Calculated properties

clean W(110), reaction [C2H3O2]* + HfCp2Me2 → Me* + [C2H3O2]Hf(C5H5)2Me* (HfCp2Me2 = bis(cyclopentadienyl)dimethylhafnium) at a full inhibitor layer of acetic acid (bound by AcOH → C2H3O2* + ½ H2; 7.4 per nm²), less one molecule per cell,, 1.48 nm² cell, gas at 10 Pa by transition-state theory on rev-vdW-DF2//r2SCAN+rVV10 (remark: not checked against measurements; from a constrained structure, not a true saddle; the final products' energy is unknown; with estimated vibrations) -> log10 of net reaction events per site per second at 150 °C, disregarding competing reactions -46.4, log10 of net reaction events per site per second at 250 °C, disregarding competing reactions -38.3, log10 of net reaction events per site per second at 350 °C, disregarding competing reactions -32.8
clean Cu(100), reaction MoF6 → MoF5* + F*, 1.01 nm² cell, gas at 10 Pa by transition-state theory on rev-vdW-DF2//r2SCAN+rVV10 (remark: this method missed its lab check on sticking probabilities; the product can fall back, so it assumes a further step that takes 1 s) -> log10 of net reaction events per site per second at 150 °C, disregarding competing reactions -9.0, log10 of net reaction events per site per second at 250 °C, disregarding competing reactions -8.2, log10 of net reaction events per site per second at 350 °C, disregarding competing reactions -8.6, log10 of net reaction events per site per second at 450 °C, disregarding competing reactions -8.9
amorphous SiO2 surface with an OH density of 4.1 nm⁻², reaction O-H* + HfCp(NMe2)3 → O-Hf(C5H5)(NMe2)2* + HNMe2 (HfCp(NMe2)3 = (cyclopentadienyl)tris(dimethylamido)hafnium) at a full inhibitor layer of acetic acid (bound by AcOH + OH* → C2H3O2* + H2O; 3.4 per nm²), 1.45 nm² cell, gas at 10 Pa by transition-state theory on rev-vdW-DF2//r2SCAN+rVV10 (remark: not checked against measurements; an unconfirmed saddle; one patch of a glass that a learned potential made; the slab has a lower form; with estimated vibrations) -> log10 of net reaction events per site per second at 150 °C, disregarding competing reactions -8.3, log10 of net reaction events per site per second at 250 °C, disregarding competing reactions -7.7, log10 of net reaction events per site per second at 350 °C, disregarding competing reactions -7.3
bare Mo(110), reaction [C4H7O]* + Ru(EtCp)2 → EtCp* + [C4H7O]Ru(EtCp)* (Ru(EtCp)2 = bis(ethylcyclopentadienyl)ruthenium) at a full inhibitor layer of butanal (bound by butanal → C4H7O* + ½ H2; 5.9 per nm²), 1.54 nm² cell, gas at 10 Pa by transition-state theory on rev-vdW-DF2//r2SCAN+rVV10 (remark: not checked against measurements; from a constrained structure, not a true saddle; the final products' energy is unknown; with estimated vibrations) -> log10 of net reaction events per site per second at 150 °C, disregarding competing reactions -96.6, log10 of net reaction events per site per second at 250 °C, disregarding competing reactions -78.4, log10 of net reaction events per site per second at 350 °C, disregarding competing reactions -66.0
NH2/NH-terminated amorphous Si3N4 (4.3 NH2/nm², 4.3 NH/nm²), reaction Ru(dmbd)(CO)3 → RuC9H10O3(NH2)* (in which the surface's Si-N bond parts, with what it took from the surface in brackets; Ru(dmbd)(CO)3 = tricarbonyl(2,3-dimethylbutadiene)ruthenium) at a full inhibitor layer of acetylacetone (enol) (bound by Hacac + NH2* → C5H7O2* + NH3; 3.4 per nm²), 1.16 nm² cell, gas at 10 Pa by transition-state theory on r2SCAN+rVV10 (remark: not checked against measurements; from a constrained structure, not a true saddle; its edge-sharing tetrahedra may be unusually reactive; one patch of a glass that a learned potential made; other bonds change too; the final products' energy is unknown; the slab has a lower form; with estimated vibrations) -> log10 of net reaction events per site per second at 150 °C, disregarding competing reactions -44.2, log10 of net reaction events per site per second at 250 °C, disregarding competing reactions -36.4, log10 of net reaction events per site per second at 350 °C, disregarding competing reactions -31.1
clean (100) surface of TiN, reaction WF6 → WF5* + F* at a full inhibitor layer of acetylacetone (enol) (bound by Hacac → C5H7O2* + ½ H2; 3.4 per nm²), less one molecule per cell,, 1.78 nm² cell, gas at 10 Pa by transition-state theory on r2SCAN+rVV10 (remark: not checked against measurements; from a constrained structure, not a true saddle; its electronic state is in doubt; the adsorbed precursor is ionized, so this holds only at about one per cell; the rate leaves out the wait in a deeper state, so may be far too fast; the top may be a constrained point on the way into the layer; with estimated vibrations) -> log10 of net reaction events per site per second at 250 °C, disregarding competing reactions 4.1, log10 of net reaction events per site per second at 400 °C, disregarding competing reactions 4.1, log10 of net reaction events per site per second at 550 °C, disregarding competing reactions 4.0
amorphous HfO2 surface with an OH density of 6.7 nm⁻², reaction O-H* + Hf(MeCp)2Me(OMe) → O-Hf(MeCp)2(OMe)* + CH4 (Hf(MeCp)2Me(OMe) = methoxo(methyl)bis(methylcyclopentadienyl)hafnium) at a full inhibitor layer of acetic acid (bound by AcOH + OH* → C2H3O2* + H2O; 6.7 per nm²), less one molecule per cell,, 1.19 nm² cell, gas at 10 Pa by transition-state theory on ωB97M-V//r2SCAN+rVV10 (remark: not checked against measurements; a lower path may exist; a spectator ligand has slipped on or left its metal; a surface atom is drawn up, over an unknown barrier; an unconfirmed saddle; one patch of a glass that a learned potential made; with estimated vibrations) -> log10 of net reaction events per site per second at 150 °C, disregarding competing reactions -16.8, log10 of net reaction events per site per second at 250 °C, disregarding competing reactions -14.5, log10 of net reaction events per site per second at 350 °C, disregarding competing reactions -12.9
clean Ru(0001), reaction HfCp(NMe2)3 → Hf(C5H5)(NMe2)2* + NMe2* (HfCp(NMe2)3 = (cyclopentadienyl)tris(dimethylamido)hafnium) at a full inhibitor layer of pivalic acid (bound by tBuCOOH → C5H9O2* + ½ H2; 3.8 per nm²), 1.57 nm² cell, gas at 10 Pa by transition-state theory on rev-vdW-DF2//r2SCAN+rVV10 (remark: not checked against measurements; from a constrained structure, not a true saddle; the final products' energy is unknown; the inhibitors move aside, over an unknown barrier; with estimated vibrations) -> log10 of net reaction events per site per second at 150 °C, disregarding competing reactions -63.0, log10 of net reaction events per site per second at 250 °C, disregarding competing reactions -52.3, log10 of net reaction events per site per second at 350 °C, disregarding competing reactions -45.0
amorphous Al2O3 surface with an OH density of 7.2 nm⁻², reaction Mo(CO)6 → Mo(CO)5* + CO at a full inhibitor layer of (dimethylamino)dimethyl(octyl)silane (bound by SiMe2(nOct)(NMe2) + H* → SiC10H23* + C2H7N; 2.7 per nm²), 1.11 nm² cell, gas at 10 Pa by transition-state theory on r2SCAN+rVV10 (remark: not checked against measurements; from a constrained structure, not a true saddle; one patch of a glass that a learned potential made; the final products' energy is unknown; the slab has a lower form; with estimated vibrations) -> log10 of net reaction events per site per second at 150 °C, disregarding competing reactions -68.8, log10 of net reaction events per site per second at 250 °C, disregarding competing reactions -55.7, log10 of net reaction events per site per second at 350 °C, disregarding competing reactions -46.8
amorphous Ta2O5 with 4.7 OH per nm², reaction HfCp(OMe)3 → HfC8H14O3(H)* (in which the surface's O-H bond parts, with what it took from the surface in brackets; HfCp(OMe)3 = (cyclopentadienyl)trimethoxohafnium), 1.27 nm² cell, gas at 10 Pa by transition-state theory on optB88-vdW//r2SCAN+rVV10 (remark: r2SCAN+rVV10 missed its lab check on sticking probabilities; from a constrained structure, not a true saddle; includes a rearrangement of the surface; one patch of a glass that a learned potential made; the product can fall back, so it assumes a further step that takes 1 s; the slab has a lower form; with estimated vibrations) -> log10 of net reaction events per site per second at 150 °C, disregarding competing reactions 3.7, log10 of net reaction events per site per second at 250 °C, disregarding competing reactions 2.5, log10 of net reaction events per site per second at 350 °C, disregarding competing reactions -1.0, log10 of net reaction events per site per second at 450 °C, disregarding competing reactions -3.5
amorphous TiO2 surface with an OH density of 4.1 nm⁻², reaction [C6H6N]* + Ru(tmm)(CO)3 → [C6H6N]Ru(tmm)(CO)2* + CO (Ru(tmm)(CO)3 = tricarbonyl(trimethylenemethane)ruthenium) at a full inhibitor layer of aniline (bound by aniline + OH* → C6H6N* + H2O; 2.7 per nm²), 1.46 nm² cell, gas at 10 Pa by transition-state theory on rev-vdW-DF2//r2SCAN+rVV10 (remark: not checked against measurements; an unconfirmed saddle; one patch of a glass that a learned potential made; the separated products may be too high; with estimated vibrations) -> log10 of net reaction events per site per second at 150 °C, disregarding competing reactions -15.3, log10 of net reaction events per site per second at 250 °C, disregarding competing reactions -12.6, log10 of net reaction events per site per second at 350 °C, disregarding competing reactions -10.7
amorphous WO3 slab with a surface OH density of 4.1 per nm², modeling the native oxide on tungsten, reaction O-H* + Hf(NMe2)4 → O-Hf(NMe2)3* + HNMe2 (Hf(NMe2)4 = tetrakis(dimethylamido)hafnium) at a full inhibitor layer of trimethoxy(propyl)silane (bound by Si(nPr)(OMe)3 + H* → SiC5H13O2* + CH4O; 2.0 per nm²), 1.46 nm² cell, gas at 10 Pa by transition-state theory on HSE06-D3(BJ)//r2SCAN+rVV10 (remark: not checked against measurements; from a constrained structure, not a true saddle; its electronic state is in doubt; one patch of a glass that a learned potential made; with estimated vibrations) -> log10 of net reaction events per site per second at 150 °C, disregarding competing reactions -11.0, log10 of net reaction events per site per second at 250 °C, disregarding competing reactions -9.9, log10 of net reaction events per site per second at 350 °C, disregarding competing reactions -9.2